* C5H12O4 in I-4, at 8 GPa: DSH calculated band gap E_g 9.31 eV